Computed values

Crystal & Method & Remark & Thermochemical threshold at 0 K [eV] \\
\hline
gas-phase dissociative ionization e⁻ + W(SiMe3)F5 → W(SiMe3)F4⁺ + F + 2 e⁻ & B2GP-PLYP-D3(BJ)//ωB97X-D3(BJ) & not checked against measurements; a ground state's spin is unsure & 11.93 \\
the gas-phase dissociative ionization e⁻ + MgCl(NH2) → MgCl + NH2⁺ + 2 e⁻ & ωB97M-V//ωB97X-D3(BJ) & not checked against measurements & 14.72 \\
the gas-phase ion-pair formation e⁻ + ZrF3(NH2) → ZrF3⁺ + NH2⁻ + e⁻ & B2GP-PLYP-D3(BJ)//ωB97X-D3(BJ) & not checked against measurements & 11.65 \\
gas-phase dissociative electron attachment e⁻ + BCl3(NHMe2) → BCl2(NHMe2) + Cl⁻ & r2SCAN-D4//ωB97X-D3(BJ) & not checked against measurements & 1.21 \\
dissociative electron attachment to gas-phase SiFClI₂ yielding SiFI₂⁻ + Cl & r2SCAN-D4//ωB97X-D3(BJ) & not checked against measurements & 1.50 \\
Cl atom elimination from MgHCl upon gas-phase electron capture to leave the MgH⁻ anion & ωB97M-V//ωB97X-D3(BJ) & not checked against measurements & 4.11 \\
gas-phase dissociative electron attachment e⁻ + GeEtCl3 → GeCl3 + C2H5⁻ & PBE0-D3(BJ)//ωB97X-D3(BJ) & not checked against measurements & 3.51 \\
gas-phase negative ion formation via e⁻ + SiF$_2$ → SiF + F⁻ & r2SCAN-D4//ωB97X-D3(BJ) & not checked against measurements & 3.23 \\
gas-phase dissociative electron attachment e⁻ + ReO3Me → ReO2Me⁻ + O & CCSD(T)//ωB97X-D3(BJ) & not checked against measurements; a large triples correction & 4.46 \\
gas-phase ion-pair formation e⁻ + Hf(vinyl)(OMe)3 → Hf(vinyl)(OMe)2⁺ + OCH3⁻ + e⁻ & r2SCAN-D4//ωB97X-D3(BJ) & not checked against measurements & 9.39 \\
gas-phase ion-pair process e⁻ + Si(SH)$_3$ → Si(SH)$_2$⁺ + SH⁻ + e⁻ & PBE0-D3(BJ)//ωB97X-D3(BJ) & not checked against measurements & 8.46 \\
gas-phase ion-pair formation e⁻ + MoCp2(OMe) → MoCp2⁺ + OCH3⁻ + e⁻ & r2SCAN-D4//ωB97X-D3(BJ) & not checked against measurements & 7.12 \\
electron-induced heterolytic cleavage WO$_2$(OH) → WO(OH)⁺ + O⁻ in the gas phase & PBE0-D3(BJ)//ωB97X-D3(BJ) & not checked against measurements & 13.77 \\
electron-attachment-induced OH loss from gas-phase ZrCl(OH)$_2$ giving ZrCl(OH)⁻ & ωB97M-V//ωB97X-D3(BJ) & not checked against measurements & 4.63 \\
the gas-phase dissociative electron attachment e⁻ + Fe(C2H4)(CO)3 → Fe(CO)3⁻ + C2H4 & B2GP-PLYP-D3(BJ)//ωB97X-D3(BJ) & not checked against measurements; a ground state's spin is unsure; spin-contaminated & -0.64 \\
electron-attachment-induced OH loss from gas-phase WF$_2$(OH) giving WF$_2$⁻ & r2SCAN-D4//ωB97X-D3(BJ) & not checked against measurements; a ground state's spin is unsure & 3.66 \\
gas-phase ion-pair formation e⁻ + TeCl(NEtMe) → Te(NEtMe)⁺ + Cl⁻ + e⁻ & CCSD(T)//ωB97X-D3(BJ) & not checked against measurements; a ground state's spin is unsure & 6.47 \\
gas-phase ion-pair formation e⁻ + AlPhCl → AlCl⁻ + Ph⁺ + e⁻ & r2SCAN-D4//ωB97X-D3(BJ) & not checked against measurements & 9.91 \\
the gas-phase dissociative electron attachment e⁻ + HfH2F → HfHF⁻ + H & PBE0-D3(BJ)//ωB97X-D3(BJ) & not checked against measurements; a structure keeps a stray imaginary mode & 2.45 \\
gas-phase dissociative electron attachment e⁻ + SnMe2(NMe2) → SnMe(NMe2) + CH3⁻ & r2SCAN-D4//ωB97X-D3(BJ) & not checked against measurements & 1.30 \\
gas-phase dissociative ionization e⁻ + Mo(CO)3(PMe3) → Mo(CO)2(PMe3)⁺ + CO + 2 e⁻ & PBE0-D3(BJ)//ωB97X-D3(BJ) & not checked against measurements & 8.57 \\
the gas-phase dissociative electron attachment e⁻ + YF3 → YF2 + F⁻ & r2SCAN-D4//ωB97X-D3(BJ) & not checked against measurements & 3.35 \\
gas-phase electron-impact dissociative ionization SiClBr$_2$I + e⁻ → Br⁺ + SiClBrI + 2e⁻ & B2GP-PLYP-D3(BJ)//ωB97X-D3(BJ) & not checked against measurements & 15.37 \\
gas-phase negative ion formation via e⁻ + WFCl$_3$ → WCl$_3$ + F⁻ & PBE0-D3(BJ)//ωB97X-D3(BJ) & not checked against measurements & 1.77 \\